compound, space group, case, functional, remark, result
gas-phase DEA reaction CH₂FCl + e⁻ → CHFCl⁻ + H, -, -, CCSD(T)//ωB97X-D3(BJ), not checked against measurements, thermochemical threshold at 0 K 3.06 eV
amorphous HfO2 with 6.7 OH per nm², -, "etch step HBr(g) → Br (held as an anion, near the surface but with no covalent bond to it) + H (on 1 O) (HBr splitting its H-Br bond, starting over Hf and O), 1.19 nm² cell", r2SCAN+rVV10, not checked against measurements; no saddle was found; one patch of a glass that a learned potential made; the barrier from the intact adsorbed state is unknown, energy barrier from the start of the reaction path 0.00 eV
W on Ta's site in amorphous Ta50C25N25, -, mean over sites, r2SCAN meta-GGA, a learned potential made the glass, Bader charge of W 1.06 e; atoms-in-molecules (AIM) volume of W 14.8 Å³; atomic magnetic moment of W 0.0 μ_B; shortest interatomic distance from W 2.08 Å
B1 magnesium oxide, -, "Sb on the Mg site, q = +1", r2SCAN meta-GGA, -, Sb–O interatomic distance (6 closest O neighbours) 2.22 Å; radial force constant kr between Sb and each of its 6 nearest O neighbours 3.6 eV/Å²
α-cristobalite SiO₂(101) surface with 4.9 single silanol groups per nm², -, "surface O atom (bonded to Si, and to Hf of the adsorbate; 0.3 Å below the adsorbate-free surface's top heavy atom) beside the adsorbed product of the step O-Hf(NEtMe)3* + MeNH2 → O-Hf(NHMe)(NEtMe)2* + HNEtMe (earlier: Hf(NEtMe)4 binds at O-H and loses NEtMe as HNEtMe), adsorbed at an areal density of 0.61/nm²", r2SCAN+rVV10, the product may have lower forms, O–Si bond length 1.59 Å; r(O_surf–Hf_ads) 1.98 Å
a-InGaZnO₄ cooled at a rate of 270 × 10¹² K/s, -, "Ga atom (bonded to 4 O; 3.63 Å from the defect) at interstitial H (charge -1; as a hydroxyl; nearest metals Zn at 2.5 Å, In at 2.5 Å, In at 2.7 Å, Zn at 2.7 Å and Zn at 2.8 Å)", HSE06 on r2SCAN geometries, "such values missed their lab check; a learned potential made the glass; the structure isn't a minimum in HSE06; it may ionize in a larger cell; metals trap two of the electrons, and in HSE06 such forms are almost never as stable as charge +1; includes a lasting rearrangement of the glass", ⁷¹Ga quadrupolar coupling constant C_Q 16.8 MHz
amorphous oxide of In and Zn in the atomic ratio 2:1, -, "O atom (neighbours In at 2.10 Å (which has 6 O), In at 2.18 Å (6 O), In at 2.23 Å (6 O); 2.8 Å from the defect) at an O vacancy (charge +1; the missing O was bonded to 3 In; nearest metals In at 2.0 Å, In at 2.1 Å, In at 2.9 Å, In at 3.2 Å and In at 3.7 Å)", r2SCAN meta-GGA, a learned potential made the glass; it may ionize in a larger cell; this form is never the stable one in HSE06, s-projected atomic spin population (PAW sphere) 0.007 electrons; p-projected spin density integrated over the atomic PAW sphere 0.030 electrons
the aqueous oxidation of the Si-H bond of Si(SiH3)3-H (a cluster model of silicon) by ClO⁻, -, "3 further explicit waters, etchant at 1 mol/L, multistep oxidation", DLPNO-CCSD(T)/CBS//B3LYP-D4 plus ωB97M-V/SMD solvation, this method missed its lab check; the change with temperature is unreliable, per-bond log10 TST rate (rate in s⁻¹) for 1 M etchant at T = 80 °C -2.3
gaseous MoCl4(NCMe), -, name: (acetonitrile)tetrachloromolybdenum, r2SCAN-D4//ωB97X-D3(BJ), "the singlet is spin-contaminated, so the true gap is probably about twice this", Eel(S = 0) − Eel(S = 1) 0.37 eV
the gas-phase dissociative ionization e⁻ + LuMe → Lu⁺ + CH3 + 2 e⁻, -, -, PBE0-D3(BJ)//ωB97X-D3(BJ), not checked against measurements, thermochemical threshold at 0 K 8.64 eV
an O vacancy with added S near the interface of amorphous Al2O3 on amorphous InGaZn4O7, -, 0.1 Å into the amorphous Al2O3 from interface 1, HSE06 hybrid DFT, one site in one model; this method missed its lab check, "33S isotropic hyperfine interaction at the main spin-bearing atom, charge state +1 30.7 MHz"
gas-phase dissociative ionization e⁻ + Hacnac → acnac + H⁺ + 2 e⁻, -, "parent molecule: 4-methylamino-3-penten-2-one, acnac: the neutral radical of the 4-methylamino-3-penten-2-onato ligand", PBE0-D3(BJ)//ωB97X-D3(BJ), -, thermochemical threshold at 0 K 17.64 eV
gaseous TaCl2Br2, -, name: dibromodichlorotantalum, ωB97X-D3(BJ), -, central atom–ligand distance d(Ta–Cl) 2.272 Å; central atom–ligand distance d(Ta–Br) 2.416 Å; θ(Br–Ta–Br) 104 deg; smallest Br–Ta–Cl bond angle 104 deg; maximum bond angle θ(Br-Ta-Cl) 120 deg; θ(Cl–Ta–Cl) 104 deg
Be/Sn co-substituted wurtzite GaN with cation-site fractions of 16.7% Be and 16.7% Sn, -, "stress-free, one Ga₃₂Be₈Sn₈N₄₈ SQS, most favourable unconstrained ferroelectric reversal path identified in a cell of 48 f.u.", DFT-LDA, not checked against measurements, polarization reversal barrier 101.9 meV per formula unit
Y-O bond breaking by HF₂⁻(aq) in Y₂O₃ modeled as an Y(OH)F(H₂O)-OY(OH)₂(H₂O) cluster, -, "3 additional explicit water molecules, 1 M etchant, pathway in which the metal first binds the incoming group", LC-ωPBE-D3(BJ)/SMD//B3LYP-D4, "this method missed its lab check; includes the metal's uptake of water; the metal may hold too few waters; forms with a further bridge, which can be much lower, were left out", "complexation free energy at 25 °C (reactant complex minus separated reactants) -82.7 kJ/mol; relative Gibbs energy of TS1 (Y-F formation, 25 °C, separated reactants taken as zero) -62.2 kJ/mol; G(first intermediate) − G(separated reactants) at 25 °C (intermediate with the bond intact and a new non-water group on the metal) -108.4 kJ/mol; ΔG_TS2 relative to the free reactants (Y-F bond forming, T = 25 °C) -73.3 kJ/mol; G_rel of intermediate 2 after coordination of a new non-water ligand to the metal and before bond cleavage (25 °C, reference: separated reactants) -120.9 kJ/mol; product-complex free energy at 25 °C, referenced to the free reactants -86.1 kJ/mol"
LuGe2, Cmcm, -, RPBE + Boltzmann transport, the same calculation in r2SCAN missed its lab check, "electron mean free path λ along a at 295 K, from the ρλ product and the phonon-limited resistivity 5.49 nm; λb at 295 K, electron mean free path from (ρλ)_b/ρph,b 5.36 nm; EMFP at 295 K, ∥ c (ρλ product / phonon-limited resistivity) 5.75 nm; a-axis electron mean free path at 295 K (current-weighted average) 5.83 nm; current-weighted electron mean free path along the b axis at 295 K 5.71 nm; current-weighted average electronic mean free path in the c direction at 295 K 6.02 nm"
"B-doped 4H-SiC (P6₃mc, 1.0×10²¹ cm⁻³, 2.08% of Si sites substituted)", -, "uncharged dopants in a regular array, each on a hexagonal site next to 4 carbon atoms, r2SCAN lattice as before doping, 3m symmetry at the dopant, SOC ignored", r2SCAN meta-GGA, not checked against measurements, calculated bandgap of the undoped material 2.605 eV
periodic bulk crystal of HfF₄, C2/c, etch reaction HfF4(s) + 3 Hhfac(g) → HfF(hfac)3(g) + 3 HF(g), ωB97M-V//r2SCAN+rVV10, only r2SCAN+rVV10 has a lab check's verdict, overall reaction energy per atom removed 2.01 eV
decomposition of surface-bound CH₂CHCH to surface-bound CHCHCH and hydrogen adatom on Mo(110), -, -, harmonic transition-state theory on r2SCAN+rVV10//rev-vdW-DF2, the same calculation in rev-vdW-DF2 missed its lab check on barriers, "decadic logarithm of the forward rate coefficient in s⁻¹ at 200 °C 10.2; decadic logarithm of the forward rate coefficient in s⁻¹ at 300 °C 10.7; decadic logarithm of the forward rate coefficient in s⁻¹ at 400 °C 11.1; 300 °C reverse rate constant per site at unit coverages, log10(k/s⁻¹) 4.8"
cubic aluminum phosphide, -, "Ta on the Al site, charge q = 0, 2S = 2, n_def = 1×10²⁰ cm⁻³, T = 300 K, BTE-RTA", HSE06 (partly with r2SCAN force constants) + T-matrix and Boltzmann transport, the same calculation in r2SCAN missed its lab check; leaves out scattering by the defect's spin or reorientation, frequency below which phonons contribute 50% of κL 4.1 THz; Λph at 50% cumulative κph 65 nm
gas-phase reaction Zn(nPr)Cl → ZnHCl + propene, -, -, PBE0-D3(BJ), not checked against measurements, reaction enthalpy ΔHr at T = 298 K 109.5 kJ/mol; ΔS_rxn at 298 K and 1 bar 145 J/(mol K)
the gas-phase dissociative electron attachment e⁻ + HfCl3(OiPr) → HfCl3⁻ + OiPr, -, -, ωB97M-V//ωB97X-D3(BJ), not checked against measurements, thermochemical threshold at 0 K 4.12 eV
gas-phase dissociation GaEtCl → GaEt + Cl, -, -, r2SCAN-D4//ωB97X-D3(BJ), not checked against measurements, ΔE_diss(0 K) 3.28 eV
interstitial Na in a-SiOₓ with stoichiometry parameter x = 1.5, -, "net charge +1, Fermi energy at midgap, cell average over ground-state sites", DD-PBE0 on r2SCAN geometries, not checked against measurements; the glass is a bond-switching model, dissolution energy with respect to a free Na atom -2.05 eV